Simulation summary

compound  space group  case  functional  surface energy [J/m²]
Nb3Ni2Si  Imma  (123) surface plane, ISPIN = 1  r2SCAN  2.51
LaRu2SbN  Cmcm  (111) surface plane  r2SCAN  1.35
SrZn2  Imma  (010) surface  r2SCAN  0.83
Fe2Cr2O9  C2/c  (001) surface plane  r²SCAN+U+rVV10  0.22